Formula, Symmetry, Case, Functional, Surface energy [J/m²], experiment
(010) Ba5Cd2O2Sb4 surface, C2/m, "Ba5Cd2O2Sb4-terminated, with Ba5Cd2O2Sb4 beneath", r²SCAN+rVV10, 0.72, -
(0001) B2DyRh3 surface, P6/mmm, "terminated by half a plane of DyB2, with 3 Rh beneath", r²SCAN, 2.30, -
(10-10) C40 tantalum digermanide surface, -, "terminated by half a plane of Ta, with 2 Ge beneath", r²SCAN, 1.63, -
(100) Cu4InY surface, F-43m, "terminated by half a plane of Y, with 2 Cu beneath", r²SCAN, 1.58, -
(001) PdZr surface, Cmcm, "PdZr-terminated, with PdZr beneath", r²SCAN, 1.84, -
(110) BiCrFO4 surface, C2/m, "F-terminated, with O beneath", r²SCAN, 0.40, -
(31-1) Al4BaO7 surface, C2/c, "terminated by O (out of AlO), with half a plane of O, Al (out of AlO) and O beneath", r²SCAN, 1.23, -
(010) AsGaSe5Sr2 surface, Cmc21, "AsSe-terminated, with Se beneath", r²SCAN+rVV10, 0.64, -
(011) Co5GaY5 surface, Cmcm, "Y-terminated, with YCo2 beneath", r²SCAN, 1.23, -
(0001) BaIrO6Sb surface, P312, "terminated by half a plane of Ba, with 3 O beneath", r²SCAN, 0.80, -
(11-20) AgCaSb surface, P63mc, "AgCaSb-terminated, with AgCaSb beneath", r²SCAN+rVV10, 0.95, -
(01-12) corundum-type diindium trioxide surface, -, "O-terminated, with In beneath", r²SCAN, 1.32, -
TiSn9O20, C2/m, "(10-1) surface, ending in 5 O over TiSn9O10", r²SCAN, 1.25, -
BeSiSb2, I-42d, "(101) surface, ending in half a plane of Sb over Be", r²SCAN+rVV10, 0.96, -
(101) AlCo2Ho6 surface, Immm, "terminated by half a plane of Al, with Co beneath", r²SCAN, 1.23, -
MnSiO3 (manganese(II) metasilicate), C2/c, "(110) face, O-terminated, with Mn beneath", r²SCAN+U, 0.84, -
(101) RuSc3Si3 surface, Pnma, "Si-terminated, with Sc, Sc and Si beneath", r²SCAN, 1.67, -
(110) rocksalt zirconium(III) nitride surface, -, "ZrN-terminated, with ZrN beneath", r²SCAN, 2.81, -
(101) GaMnSn surface, I4/mmm, "terminated by half a plane of Mn, with Sn beneath", r²SCAN, 1.02, -
(001) FeB-type zirconium monogermanide surface, -, "Zr-terminated, with Ge beneath", r²SCAN, 1.41, -
La2IrIn8, P4/mmm, "(113) surface, ending in 2 In over LaIn", r²SCAN, 0.85, -
(001) CrMoO6Sr2 surface, C2/m, "terminated by half a plane of Cr, with O beneath", r²SCAN+U, 1.50, -
(100) Ir2ScY surface, P4/mmm, "terminated by half a plane of YSc, with 2 Ir beneath", r²SCAN, 2.22, -
(10-11) CEr5Ge3 surface, P63/mcm, "terminated by half a plane of C, with Er beneath", r²SCAN, 1.23, -
(10-10) C40 tantalum disilicide surface, -, "terminated by half a plane of Ta, with 2 Si beneath", r²SCAN, 2.40, -
Pt2Se3, R-3m, "(0001) surface, ending in Se over Pt, Se and Se", r²SCAN+rVV10, 0.22, -
(100) Ni3Pt5 surface, P4/mmm, "terminated by half a plane of Ni2Pt2, with NiPt3 beneath", r²SCAN, 2.18, -
Na3GeTe3, P21/c, "(010) surface, ending in Na over Te", r²SCAN+rVV10, 0.29, -
(10-10) CuNd3S7Sn surface, P63, "S-terminated, with S and Nd beneath", r²SCAN, 0.62, -
(001) β-dizirconium oxide phosphate surface, -, "O-terminated, with P beneath", r²SCAN, 1.18, -
(103) Ge2Ni2Yb surface, I4/mmm, "Ni-terminated, with Ge beneath", r²SCAN, 1.18, -
Tl (elemental thallium), P63/mmc, "(10-11) face, Tl-terminated, with Tl beneath", r²SCAN, 0.43, Tl (phase not stated): mean surface energy 0.56 J/m² (553 K)